Computed values

With HSE06 on r2SCAN geometries, we obtain for a Ga atom (bonded to 4 O; 3.42 Å from the defect) at an O vacancy (charge +2; the missing O was bonded to 2 Ga and 1 Zn; nearest metals Ga at 2.3 Å, Zn at 2.3 Å, Ga at 2.4 Å, Ga at 3.1 Å and Ga at 3.4 Å) in amorphous Ga-Zn oxide (Ga:Zn = 2:1) (remark: such values missed their lab check; a learned potential made the glass) a ⁷¹Ga quadrupole coupling constant (C_Q) of 18.1 MHz.
Calculations on a Ga atom (bonded to 4 O; to 5 O without the defect; 3.75 Å from the defect) at interstitial H (charge -1; as a hydroxyl; nearest metals Ga at 2.2 Å, Ga at 2.3 Å, In at 2.7 Å, Ga at 3.3 Å and Ga at 3.6 Å) in amorphous indium-gallium oxide (1:5 In:Ga) with HSE06 on r2SCAN geometries (remark: such values missed their lab check; a learned potential made the glass; the structure isn't a minimum in HSE06; it may ionize in a larger cell; metals trap two of the electrons, and in HSE06 such forms are almost never as stable as charge +1) yield a ⁷¹Ga quadrupole coupling constant (C_Q) of 19.8 MHz.
With LAK on r2SCAN geometries, we obtain for a Ga atom (bonded to 4 O; to 5 O without the defect; 3.90 Å from the defect) at an O vacancy (charge 0; the missing O was bonded to 2 Ga and 1 Zn; nearest metals Ga at 1.5 Å, Ga at 1.7 Å, Ga at 3.5 Å, Ga at 3.6 Å and Zn at 3.6 Å) in amorphous gallium-zinc oxide (1:1 Ga:Zn) (remark: such values missed their lab check; a learned potential made the glass; includes a lasting rearrangement of the glass) a ⁷¹Ga quadrupole coupling constant (C_Q) of -20.2 MHz.
With r2SCAN with semicore states, we obtain for a Ga atom (bonded to 4 O at 1.80 to 1.98 Å) in amorphous oxide with a metal composition of In:Ga:Zn = 1:4:1 (defect-free, quenched sample 6) (remark: such values missed their lab check; a learned potential made the glass) a ⁷¹Ga quadrupole coupling constant (C_Q) of 30.4 MHz.
Calculations on a Ga atom (bonded to 4 O; 3.12 Å from the defect) at interstitial H (charge -1; as a hydroxyl; nearest metals Ga at 2.4 Å, In at 2.7 Å, Ga at 2.8 Å, Ga at 3.1 Å and Ga at 3.2 Å) in amorphous indium-gallium oxide (1:2 In:Ga) with LAK on r2SCAN geometries (remark: such values missed their lab check; a learned potential made the glass; metals trap two of the electrons, and in HSE06 such forms are almost never as stable as charge +1; includes a lasting rearrangement of the glass) yield a ⁷¹Ga quadrupole coupling constant (C_Q) of -29.0 MHz.
With LAK on r2SCAN geometries, we obtain for a Ga atom (bonded to 4 O at 1.83 to 1.89 Å) (the lower in coupling of 2 such) in amorphous oxide with a metal composition of In:Ga:Zn = 3:2:1 (defect-free, quenched sample 8) (remark: such values missed their lab check; a learned potential made the glass) a ⁷¹Ga quadrupole coupling constant (C_Q) of -18.8 MHz.
With r2SCAN meta-GGA, we obtain for a Ga atom (bonded to 5 O; 3.04 Å from the defect) at an O vacancy holding two H (charge +2; as one H on metal and a hydroxyl; the missing O was bonded to 3 Ga; nearest metals Ga at 1.6 Å, Ga at 2.6 Å, Ga at 3.0 Å, Ga at 3.3 Å and Ga at 3.3 Å) in amorphous gallium-zinc oxide (5:1 Ga:Zn) (remark: such values missed their lab check; a learned potential made the glass) a ⁷¹Ga quadrupole coupling constant (C_Q) of -15.4 MHz and a quadrupolar asymmetry parameter η$_Q$ of 0.28.
Calculations on a Ga atom (bonded to 5 O at 1.82 to 2.15 Å) in Ga$_2$O$_3$ in the amorphous phase (defect-free, quenched sample 6) with LAK on r2SCAN geometries (remark: such values missed their lab check; a learned potential made the glass) yield a ⁷¹Ga quadrupole coupling constant (C_Q) of -21.6 MHz.
Calculations on a Ga atom (bonded to 4 O; 3.72 Å from the defect) at an O vacancy holding two H (charge +2; as one H on metal and a hydroxyl; the missing O was bonded to 1 In, 1 Ga and 1 Zn; nearest metals Zn at 1.9 Å, Ga at 2.1 Å, In at 2.9 Å, Ga at 3.3 Å and Ga at 3.3 Å) in amorphous oxide with a metal composition of In:Ga:Zn = 1:2:1 with LAK on r2SCAN geometries (remark: such values missed their lab check; a learned potential made the glass) yield a ⁷¹Ga quadrupole coupling constant (C_Q) of -12.8 MHz.
With LAK on r2SCAN geometries, we obtain for a Ga atom (bonded to 4 O; 3.40 Å from the defect) at an O vacancy with one H 3.9 Å away (charge -1; as H on metal; the missing O was bonded to 2 Ga and 1 Zn; the metals nearest to the vacant site are Zn at 1.2 Å, Ga at 1.8 Å, Ga at 2.2 Å, Zn at 3.1 Å and Zn at 3.6 Å) in amorphous oxide with a metal composition of In:Ga:Zn = 1:3:2 (remark: such values missed their lab check; a learned potential made the glass; metals trap two of the electrons, and in HSE06 such forms are almost never as stable as charge +1; includes a lasting rearrangement of the glass) a ⁷¹Ga quadrupole coupling constant (C_Q) of 11.8 MHz.
Calculations on a Ga atom (with a share of the trapped electrons; neighbours O at 1.86, 1.94 and 2.00 Å; nearest metal Zn at 2.47 Å; 1.85 Å from the defect) at an O vacancy (charge 0; the missing O was bonded to 2 Ga and 1 Zn; nearest metals Zn at 1.5 Å, Ga at 1.8 Å, Ga at 2.1 Å, Zn at 3.1 Å and Zn at 3.3 Å) in amorphous oxide with a metal composition of In:Ga:Zn = 1:1:2 with LAK on r2SCAN geometries (remark: such values missed their lab check; a learned potential made the glass; includes a lasting rearrangement of the glass) yield a ⁷¹Ga quadrupole coupling constant (C_Q) of -20.8 MHz and a quadrupolar asymmetry parameter η$_Q$ of 0.22.
With r2SCAN meta-GGA, we obtain for a Ga atom (bonded to 4 O; 2.89 Å from the defect) at interstitial H (charge -1; as H on metal; nearest metals Zn at 1.6 Å, Zn at 1.7 Å, Zn at 2.8 Å, Zn at 2.8 Å and Ga at 2.9 Å) in amorphous oxide with a metal composition of In:Ga:Zn = 1:3:6 (remark: such values missed their lab check; a learned potential made the glass; usually not the lowest form at this charge; includes a lasting rearrangement of the glass) a ⁷¹Ga quadrupole coupling constant (C_Q) of -11.4 MHz and a quadrupolar asymmetry parameter η$_Q$ of 0.61.
With r2SCAN meta-GGA, we obtain for a Ga atom (bonded to 4 O; 3.94 Å from the defect) at interstitial H (charge +1; as a hydroxyl; nearest metals In at 2.6 Å, In at 2.6 Å, In at 2.6 Å, Ga at 2.7 Å and In at 2.8 Å) in amorphous oxide with a metal composition of In:Ga:Zn = 3:1:1 (remark: such values missed their lab check; a learned potential made the glass; includes a lasting rearrangement of the glass) a ⁷¹Ga quadrupole coupling constant (C_Q) of -14.4 MHz and a quadrupolar asymmetry parameter η$_Q$ of 0.80.
With LAK on r2SCAN geometries, we obtain for a Ga atom (bonded to 4 O at 1.83 to 1.90 Å) in amorphous oxide with a metal composition of In:Ga:Zn = 5:1:6 (defect-free, quenched sample 5) (remark: such values missed their lab check; a learned potential made the glass) a ⁷¹Ga quadrupole coupling constant (C_Q) of -10.3 MHz.
Calculations on a Ga atom (with a share of the trapped electrons; neighbours O at 1.96, 1.96 and 1.99 Å; nearest metal Zn at 2.32 Å; 2.84 Å from the defect) at interstitial H (charge -1; as a hydroxyl; nearest metals In at 2.6 Å, Ga at 2.8 Å, In at 2.9 Å, Ga at 3.0 Å and In at 3.1 Å) in amorphous oxide with a metal composition of In:Ga:Zn = 2:3:1 with r2SCAN meta-GGA (remark: such values missed their lab check; a learned potential made the glass; metals trap two of the electrons, and in HSE06 such forms are almost never as stable as charge +1; includes a lasting rearrangement of the glass) yield a ⁷¹Ga quadrupole coupling constant (C_Q) of -31.3 MHz and a quadrupolar asymmetry parameter η$_Q$ of 0.53.
Calculations on a Ga atom (bonded to 4 O; 3.04 Å from the defect) at an O vacancy holding two H (charge 0; as two H on metals; the missing O was bonded to 3 In and 1 Ga; nearest metals In at 1.9 Å, In at 2.1 Å, Ga at 2.4 Å, In at 2.5 Å and In at 3.9 Å) in amorphous indium-gallium oxide (1:1 In:Ga) with HSE06 on r2SCAN geometries (remark: such values missed their lab check; a learned potential made the glass) yield a ⁷¹Ga quadrupole coupling constant (C_Q) of -28.9 MHz.
Calculations on a Ga atom (with a share of the trapped electrons; neighbours O at 1.85, 1.87 and 1.90 Å; nearest metal In at 2.80 Å; 1.52 Å from the defect) at an O vacancy with one H 2.1 Å away (charge -1; as H on metal; the missing O was bonded to 2 In and 1 Ga; the metals nearest to the vacant site are Ga at 1.5 Å, In at 1.7 Å, In at 2.3 Å, Ga at 3.8 Å and In at 3.9 Å) in amorphous oxide with a metal composition of In:Ga:Zn = 2:1:1 with HSE06 on r2SCAN geometries (remark: such values missed their lab check; a learned potential made the glass; metals trap two of the electrons, and in HSE06 such forms are almost never as stable as charge +1) yield a ⁷¹Ga quadrupole coupling constant (C_Q) of -8.8 MHz and a quadrupolar asymmetry parameter η$_Q$ of 0.76.
Calculations on a Ga atom (bonded to 4 O; 3.79 Å from the defect) at an O vacancy (charge +2; the missing O was bonded to 1 In, 1 Ga and 1 Zn; nearest metals Zn at 1.9 Å, In at 2.2 Å, Zn at 2.5 Å, Ga at 3.1 Å and Zn at 3.4 Å) in amorphous InGaZnO$_4$ cooled from the melt at 270 K/ps with LAK on r2SCAN geometries (remark: such values missed their lab check; a learned potential made the glass; includes a lasting rearrangement of the glass) yield a ⁷¹Ga quadrupole coupling constant (C_Q) of 14.1 MHz.
With HSE06 on r2SCAN geometries, we obtain for a Ga atom (bonded to 4 O; 3.30 Å from the defect) at interstitial H (charge -1; as H on metal; nearest metals Zn at 1.7 Å, Zn at 1.8 Å, Zn at 1.9 Å, Zn at 2.6 Å and Zn at 3.3 Å) in amorphous Ga-Zn oxide (Ga:Zn = 1:2) (remark: such values missed their lab check; a learned potential made the glass; usually not the lowest form at this charge) a ⁷¹Ga quadrupole coupling constant (C_Q) of -17.6 MHz.